Calculated properties

CsCrV₂O₇ [P2/c, no. 13] by Meep, on r2SCAN+U with the gap of HSE06 -> ER of the wire-grid polarizer (WGP) at 365 nm 1.4 dB, pass-axis transmittance of the wire grid at 365 nm 93 %
YCr₂AsO₈ [Cm, no. 8], gap: own, wavelength: 365, period: 100, width: 30, height: 150 by Meep, on r2SCAN+U -> ER of the wire-grid polarizer (WGP) at 365 nm 6.3 dB, pass-axis transmittance of the wire grid at 365 nm 83 %
LuY₃N₄ [Cmmm, no. 65] by Meep, on r2SCAN with the gap of HSE06 -> ER of the wire-grid polarizer (WGP) at 365 nm 11.6 dB, pass-axis transmittance of the wire grid at 365 nm 75 %
BaLa₂O₂ [I4/mmm, no. 139] by Meep, on r2SCAN -> ER of the wire-grid polarizer (WGP) at 365 nm 3.8 dB, pass-axis transmittance of the wire grid at 365 nm 58 %